Computed values

compound; system; theory; remark; ¹⁷O quadrupolar coupling constant C_Q [MHz]
a-InGaZnO4; "O atom (bonded to 2 In and 2 Zn; 3.29 Å from the defect) at an O vacancy (charge +2; the missing O was bonded to 1 Ga and 2 Zn; nearest metals Zn at 2.0 Å, Zn at 2.0 Å, Ga at 2.6 Å, Ga at 2.9 Å and In at 3.7 Å)"; LAK on r2SCAN geometries; "such values missed their lab check; a learned potential made the glass; includes a lasting rearrangement of the glass"; 3.15
amorphous In-Ga-Zn oxide (In:Ga:Zn = 1:1:2); O atom (bonded to 2 In and 2 Zn at 2.03 to 2.32 Å), defect-free, quenched sample 4; HSE06 on r2SCAN geometries; "such values missed their lab check; a learned potential made the glass; the sign means little, as η is near 1"; 2.30
amorphous indium gallium zinc oxide with an atomic ratio of In:Ga:Zn = 2:1:1; O atom (bonded to 2 In, 1 Ga and 1 Zn at 1.93 to 2.16 Å) (the higher in coupling of 2 such), pristine structure from quench run 2; HSE06 on r2SCAN geometries; "such values missed their lab check; a learned potential made the glass; the sign means little, as η is near 1"; -0.96